Calculated properties

Q: What does DFT (r2SCAN) give for CrFeRh (I4mm)?
A: The mean interband ε2 from 800 to 2500 nm is 41.

Task: estimate the DFT (r2SCAN) result for SrTi4(AsO4)6 (R-3).
Answer: energy of formation -2.2 eV/atom

Q: What does r2SCAN+rVV10 give for Ba2AgP (R-3m)?
A: The distance to the next valence band is 0.09 eV.

Q: What does DFT (r2SCAN) give for Ta3Ge (P42/n)?
A: The electrons per atom (filled shells, Ta 5d) is 4.0, the band centre from the Fermi level (filled shells, Ta 5d) is -2.20 eV, the electrons per atom (filled shells, Ge 4s) is 1.2, the band centre from the Fermi level (filled shells, Ge 4s) is -10.01 eV, the electrons per atom (filled shells, Ge 4p) is 3.0 and the band centre from the Fermi level (filled shells, Ge 4p) is -4.02 eV.

Q: What does DFT (r2SCAN) give for TiNbAuAl (Pmmm)?
A: The states at the Fermi level per eV per atom of its element (Ti 3d) is 0.92, the states at the Fermi level per eV per atom of its element (Nb 4d) is 1.07, the states at the Fermi level per eV per atom of its element (Au 5d) is 0.17 and the states at the Fermi level per eV per atom of its element (Al 3p) is 0.32.

Q: What does DFT (r2SCAN) give for Ca4Ga3Sn (Pmm2)?
A: The states at the Fermi level is 0.51 per eV per atom.

Q: What does r2SCAN+U give for CaYCr2O8 (F222)?
A: The bulk modulus is 112 GPa.

Q: What does r2SCAN+rVV10 give for C15H11ClN4 (P-1)?
A: The volume is 10 Å³/atom.

Q: What does DFT (r2SCAN) give for V5Cr4 (I4/mmm)?
A: The plasma frequency is 4.86 eV, the rms Fermi velocity is 3.55 ×10⁵ m/s, the resistivity times mean free path is 8.09 ×10⁻¹⁶ Ω m², the lowest plasma frequency is 4.16 eV, the highest plasma frequency is 6.01 eV and the resistivity times mean free path along best axis is 5.17 ×10⁻¹⁶ Ω m².

Task: estimate the r2SCAN shifted to the HSE06 gap + spin-orbit coupling result for CsPbGaF6 (P312).
Answer: onset of direct absorption at 1 per μm 5.76 eV, calculated onset above band gap 0.27 eV, onset of direct absorption at 10 per μm 5.78 eV, direct absorption at 589 nm 0.00 per μm and efficiency of an ideal solar cell 0.5 μm thick by direct absorption 0.0 %

Q: What does DFT (r2SCAN) give for Ti2PtIn (P4/mmm)?
A: The volume is 17 Å³/atom.

Task: estimate the DFT (r2SCAN) result for Co4AuSe8 (F-43m).
Answer: absorption of a small sphere in water (400 to 700 nm) 18 μm²/μm³ and absorption of a small sphere in water (700 to 1350 nm) 8.2 μm²/μm³

Task: estimate the r2SCAN+rVV10 shifted to the HSE06 gap result for NaLa2InSe4 (P2/m).
Answer: calculated onset above band gap 0.94 eV, onset of direct absorption at 10 per μm 2.84 eV, direct absorption at 589 nm 1.1 per μm and efficiency of an ideal solar cell 0.5 μm thick by direct absorption 11.6 %

Q: What does hybrid DFT (HSE06) give for RbTlSe (P3m1)?
A: The calculated least direct gap is 2.12 eV, the calculated band gap with spin-orbit coupling is 1.78 eV and the calculated least direct gap with spin-orbit coupling is 1.92 eV.

Q: What does r2SCAN+rVV10 give for AgSn3Te4 (I4/mmm)?
A: The plasma frequency is 3.67 eV, the rms Fermi velocity is 6.15 ×10⁵ m/s, the resistivity times mean free path is 23.2 ×10⁻¹⁶ Ω m², the lowest plasma frequency is 3.57 eV, the highest plasma frequency is 3.72 eV and the resistivity times mean free path along best axis is 23.0 ×10⁻¹⁶ Ω m².

Q: What does DFT (r2SCAN) give for SrPdGe (P213)?
A: The electrons per atom (filled shells, Pd 4d) is 9.4, the band centre from the Fermi level (filled shells, Pd 4d) is -3.49 eV, the electrons per atom (filled shells, Ge 4s) is 1.6, the band centre from the Fermi level (filled shells, Ge 4s) is -8.61 eV, the electrons per atom (filled shells, Ge 4p) is 3.3 and the band centre from the Fermi level (filled shells, Ge 4p) is -2.47 eV.

Task: estimate the DFT (r2SCAN) result for TiFe6Si5 (Immm).
Answer: nearest neighbours (Fe–Si) 2.35 Å and nearest neighbours (Ti–Fe) 2.42 Å

Task: estimate the DFT (r2SCAN) result for SrNiIrB2 (I-4m2).
Answer: states at the Fermi level 0.33 per eV per atom

Task: estimate the DFT (r2SCAN) result for SrMg3Ga (P21/m).
Answer: interband ε2 (3 eV) 8.6 and interband ε2 (5 eV) 2.3

Q: What does DFT (r2SCAN) give for LaMn4Ga8 (I4/mmm)?
A: The quadrupole coupling size (Mn) is 34.4 MHz and the highest NQR line (Mn) is 10.1 MHz.

Task: estimate the DFT (r2SCAN) result for indium beta-alumina (InAl11O17).
Answer: bulk modulus 170 GPa

Task: estimate the DFT (r2SCAN) result for BaMg2Pd3 (P6/mmm).
Answer: colour CIELAB (L*) 79, colour CIELAB (a*) 4, colour CIELAB (b*) 2 and colour CIELAB (C*) 4

Q: What does r2SCAN+rVV10 shifted to the HSE06 gap give for C11H18O3S2 (C2)?
A: The refractive index at 589 nm (along b) is 1.67, the refractive index at 589 nm (nearly perpendicular to the bc plane) is 1.69 and the refractive index at 589 nm (at 4° from c) is 1.74.

Task: estimate the r2SCAN + spin-orbit coupling result for BaCrAsO6 (P312).
Answer: orbital moments (spins along [−0.04 0 1], Cr) -0.005 μB and orbital moments (spins along [1 0 0.03], Cr) -0.019 μB